Relaxed structures from a DFT study of these cases:
- solid Cr(C9H14Si)2 (C9H14Si has SMILES C[Si](C)(C)c1ccccc1); molecular crystal
- gaseous Cr(C9H14Si)2 (C9H14Si has SMILES C[Si](C)(C)c1ccccc1)

They can include metastable forms, forms that only their symmetry keeps from distorting, and reference structures, such as a clean host or a free molecule. Many lattices were held, and may come from another functional.

The crystal (Cr(C9H14Si)2), relaxed in rev-vdW-DF2 with the lattice free:
{"group": "P2_12_12_1", "cell": {"a": 6.453, "b": 16.656, "c": 16.891}, "sites": [["C", "4a", 0.0016, 0.4105, 0.4906], ["C", "4a", 0.0334, 0.4946, 0.1173], ["C", "4a", 0.0379, 0.1384, 0.9469], ["C", "4a", 0.0517, 0.0749, 0.5664], ["C", "4a", 0.062, 0.7936, 0.4304], ["C", "4a", 0.0732, 0.4409, 0.1808], ["C", "4a", 0.0806, 0.1925, 0.884], ["C", "4a", 0.0872, 0.9217, 0.2647], ["C", "4a", 0.1033, 0.8477, 0.4932], ["C", "4a", 0.1239, 0.1928, 0.2245], ["C", "4a", 0.1667, 0.0301, 0.3938], ["C", "4a", 0.1729, 0.2063, 0.4486], ["C", "4a", 0.1743, 0.9904, 0.8382], ["C", "4a", 0.194, 0.2805, 0.7003], ["C", "4a", 0.1962, 0.1185, 0.0018], ["C", "4a", 0.2132, 0.0438, 0.7743], ["C", "4a", 0.2192, 0.7719, 0.3747], ["C", "4a", 0.2452, 0.4056, 0.8296], ["Cr", "4a", 0.1939, 0.9016, 0.3833], ["H", "4a", 0.0138, 0.2143, 0.4263], ["H", "4a", 0.0169, 0.967, 0.8461], ["H", "4a", 0.0214, 0.3649, 0.9663], ["H", "4a", 0.0263, 0.2735, 0.7107], ["H", "4a", 0.0325, 0.3746, 0.437], ["H", "4a", 0.0416, 0.7053, 0.6593], ["H", "4a", 0.0433, 0.4732, 0.4775], ["H", "4a", 0.058, 0.8788, 0.217], ["H", "4a", 0.0653, 0.123, 0.611], ["H", "4a", 0.0743, 0.4076, 0.8321], ["H", "4a", 0.0867, 0.0606, 0.7346], ["H", "4a", 0.0954, 0.2701, 0.076], ["H", "4a", 0.0961, 0.0179, 0.5947], ["H", "4a", 0.1064, 0.3883, 0.5372], ["H", "4a", 0.113, 0.5708, 0.9499], ["H", "4a", 0.1157, 0.6108, 0.5483], ["H", "4a", 0.1562, 0.5057, 0.0739], ["H", "4a", 0.1599, 0.1468, 0.2694], ["H", "4a", 0.1657, 0.0755, 0.0493], ["H", "4a", 0.1795, 0.2514, 0.2465], ["H", "4a", 0.1931, 0.2469, 0.4996], ["H", "4a", 0.1948, 0.5798, 0.389], ["H", "4a", 0.2027, 0.547, 0.2886], ["H", "4a", 0.2119, 0.1779, 0.1705], ["H", "4a", 0.2144, 0.3307, 0.6584], ["H", "4a", 0.2191, 0.7743, 0.9018], ["H", "4a", 0.2254, 0.4123, 0.1863], ["H", "4a", 0.2485, 0.7745, 0.1716], ["Si", "4a", 0.163, 0.6959, 0.2948], ["Si", "4a", 0.222, 0.0992, 0.4794]]}

A free molecule (18 C, 1 Cr, 28 H and 2 Si atoms), relaxed in rev-vdW-DF2:
49
pbc="F F F"
H 2.138 -4.543 -1.966
H 0.541 -3.894 -2.389
H 1.112 -3.814 -0.707
H 3.405 -2.804 -4.208
H 3.166 -1.039 -4.205
H 1.806 -2.118 -4.586
H 4.5 -2.669 -1.303
H 3.585 -1.852 -0.012
H 4.31 -0.905 -1.332
H -4.5 2.669 1.303
H -4.31 0.905 1.332
H -3.585 1.852 0.012
H -3.405 2.804 4.208
H -1.806 2.118 4.586
H -3.166 1.039 4.205
H -2.138 4.543 1.966
H -1.112 3.814 0.707
H -0.541 3.894 2.389
H -1.52 2.301 -1.087
H 1.52 -2.301 1.087
H -2.377 0.03 -1.743
H 0.951 2.671 -0.809
H -0.951 -2.671 0.809
H 2.377 -0.03 1.743
H -0.786 -1.84 -2.153
H 2.551 0.807 -1.217
H -2.551 -0.807 1.217
H 0.786 1.84 2.153
C 1.428 -3.726 -1.757
C 2.696 -2.002 -3.948
C 3.794 -1.849 -1.093
C -3.794 1.849 1.093
C -2.696 2.002 3.948
C -1.428 3.726 1.757
C -0.818 1.492 -1.304
C 0.818 -1.492 1.304
C -1.301 0.214 -1.682
C 0.577 1.703 -1.155
C -0.577 -1.703 1.155
C 1.301 -0.214 1.682
C -0.388 -0.848 -1.917
C 1.484 0.637 -1.391
C -1.484 -0.637 1.391
C 0.388 0.848 1.917
C 1.023 -0.66 -1.78
C -1.023 0.66 1.78
Si 2.231 -2.062 -2.123
Si -2.231 2.062 2.123
Cr 0 0 0

A free molecule (18 C, 1 Cr, 28 H and 2 Si atoms), relaxed in rev-vdW-DF2:
49
pbc="F F F"
H -0.962 4.501 -0.703
H 0.411 3.462 -1.134
H -0.484 3.166 0.374
H -2.259 3.956 -3.465
H -2.567 2.281 -3.988
H -0.899 2.887 -3.892
H -4.217 1.799 -1.419
H -3.867 3.441 -0.844
H -3.501 2.041 0.192
H 4.579 0.022 0.842
H 3.251 1.116 1.275
H 3.205 0.236 -0.269
H 4.25 -1.466 3.541
H 2.669 -2.153 3.992
H 2.896 -0.39 3.968
H 4.181 -3.048 0.856
H 2.766 -2.959 -0.22
H 2.641 -3.771 1.358
H 0.248 -3.156 -1.57
H -3.179 -0.509 1.458
H 1.844 -1.214 -1.576
H -2.232 -2.724 -1.587
H -1.637 1.473 1.584
H -2.212 -2.832 1.416
H 0.989 1.122 -1.542
H -3.099 -0.394 -1.584
H 0.83 1.152 1.611
H 0.251 -3.167 1.474
C -0.593 3.463 -0.68
C -1.886 2.92 -3.404
C -3.494 2.404 -0.847
C 3.486 0.155 0.792
C 3.161 -1.327 3.453
C 3.088 -2.912 0.832
C -0.132 -2.131 -1.618
C -2.098 -0.656 1.533
C 0.767 -1.035 -1.624
C -1.529 -1.887 -1.635
C -1.226 0.46 1.606
C -1.552 -1.966 1.516
C 0.274 0.295 -1.609
C -2.018 -0.555 -1.639
C 0.179 0.272 1.626
C -0.146 -2.15 1.556
C -1.131 0.568 -1.611
C 0.754 -1.039 1.597
Si -1.776 2.334 -1.616
Si 2.619 -1.281 1.649
Cr -0.643 -0.804 -0.025

A free molecule (18 C, 1 Cr, 28 H and 2 Si atoms), relaxed in rev-vdW-DF2:
49
pbc="F F F"
H 1.253 0.787 4.102
H 1.819 1.546 2.601
H 1.388 -0.183 2.62
H -1.005 2.795 4.546
H -2.166 3.146 3.241
H -0.478 3.683 3.093
H -2.853 0.038 2.992
H -1.749 -0.158 4.37
H -1.498 -1.111 2.889
H 4.008 -1.681 0.361
H 2.485 -2.278 1.05
H 2.777 -0.525 0.914
H 3.723 -3.258 -2.24
H 2.222 -3.156 -3.193
H 2.216 -3.979 -1.619
H 4.02 -0.228 -2.443
H 2.804 0.889 -1.781
H 2.486 0.024 -3.303
H -1.632 2.182 -3.083
H -3.65 -1.284 -1.398
H 0.727 2.093 -2.225
H -3.546 1.788 -1.5
H -2.461 -1.798 0.754
H -2.313 -0.792 -3.47
H 1.175 1.629 0.185
H -3.112 1.313 0.901
H 0.032 -1.834 0.839
H 0.171 -0.813 -3.396
C 1.111 0.807 3.009
C -1.122 2.864 3.452
C -1.799 -0.123 3.269
C 2.923 -1.493 0.413
C 2.632 -3.121 -2.171
C 2.938 -0.071 -2.303
C -1.441 2.026 -2.017
C -2.558 -1.346 -1.376
C -0.109 1.98 -1.53
C -2.52 1.814 -1.122
C -1.885 -1.641 -0.162
C -1.804 -1.079 -2.546
C 0.139 1.715 -0.157
C -2.265 1.54 0.245
C -0.466 -1.659 -0.12
C -0.388 -1.089 -2.495
C -0.931 1.483 0.762
C 0.318 -1.379 -1.283
Si -0.675 1.238 2.611
Si 2.196 -1.497 -1.321
Cr -1.136 0.193 -0.964
